DFT results

ZrAt2 (P6_3/mmc) by r2SCAN+D4 → theoretical VBM–CBM gap 0.46 eV
Ti2GaN (P63/mmc) by PBEsol → ΔHf -1.34 eV/atom
SrHgO2 (R-3m) by r2SCAN → ΔHf -1.86 eV/atom
TlBaPrSc2Se2S4 (Cc) by r2SCAN → shear modulus μ 25 GPa, elastic modulus (E) 65 GPa
CuMoO2 (R-3m), temperature: 300 by r2SCAN+U (remark: without scattering by spins) → r2SCAN+U Boltzmann-transport lattice thermal conductivity κl along the highest-κ direction at room temperature 33.32 W/(m·K), orientation-averaged κph at room temperature with all elements monoisotopic (Boltzmann transport, r2SCAN with a Hubbard U correction) 25.95 W/(m·K), lattice thermal conductivity along the a axis at room temperature from the Boltzmann transport equation with r2SCAN+U 20.00 W/(m·K), κ_lat,b (300 K, BTE, r²SCAN+U) 20.00 W/(m·K), r²SCAN+U Boltzmann transport lattice thermal conductivity κ_lat along [001] at room temperature 33.32 W/(m·K)
BaAlGe3(100) slab (I4mm) by PBEsol → surface energy 0.58 J/m2
Ruddlesden-Popper Ba2ZrO4 (I4/mmm) by r2SCAN+rVV10 → ρ_calc 6.08 g/cm³, energy above the lowest-energy combination of other phases -8 meV atom⁻¹, E_coh 6.57 eV/atom
KCaVO4 (P21/c), temperature: 300 by HSE06 → phonon thermal conductivity along c at room temperature from Boltzmann transport calculations with the HSE06 hybrid functional 0.81 W/(m·K)
Ba3La2Ge2S4 (R-3m) by r2SCAN+rVV10 → ρ_calc 5.17 g/cm³, energy above the lowest-energy combination of other phases 64 meV atom⁻¹, E_coh 5.17 eV/atom, N(EF) 0.36 per eV per atom
ScHf7Os8 (I4/mmm) by r2SCAN → total magnetic moment per atom 0.00 Bohr magnetons per atom
Zn2WO4 (C2/c) by r2SCAN+U → ρ_calc 6.71 g/cm³, energy above the lowest-energy combination of other phases 133 meV atom⁻¹
LiMnAu6 (Fm-3m) by r2SCAN → shear modulus μ 21 GPa, elastic modulus (E) 60 GPa